Crystal, Symmetry, Case, Method, Result
Co2IrNi3Ga2, P-4m2, -, SevenNet-l3i5 (machine-learned potential), bulk modulus 186 GPa
MgHg3Se4, Pc, +1% uniaxial strain along [001], PBEsol, calculated band gap 0.00 eV
Mg2AgAlTe4, "I-42m, No. 121", -0.5% biaxial strain in the (100) plane, r2SCAN, "hole mass (harmonic mean over directions) 0.488 m_e; energy relative to the unstrained cell 0.227 meV/atom; mean in-plane stress, positive in tension -0.225 GPa"
Au8Ag, "I4/mmm, No. 139", -, SCAN, density of states within about 0.2 eV of the Fermi level 0.265 states/eV per atom
LaCmBr3Cl3, "P-6, No. 174", -3% uniaxial strain along [11-20], MVS, net magnetic moment 0.88 μB/atom
VInSbF6, "P3, No. 143", spins up-up-down, r²SCAN+rVV10, net magnetic moment 0.11 μB/atom
In2PSb, "P-4m2, No. 115", at 1.5 GPa, r2SCAN, lattice constant a 5.449 Å; lattice constant c 3.197 Å; density 6.688 g/cm³; mean distance to the nearest neighbour 2.809 Å; shortest distance from In to its first shell of neighbours 2.753 Å; longest distance from In to its first shell of neighbours 3.377 Å
Ba2Ga2O5, "Imma, No. 74", -, MACE-MPA-0 (machine-learned potential), lowest optical phonon at the zone centre (negative if imaginary) -189.1 cm⁻¹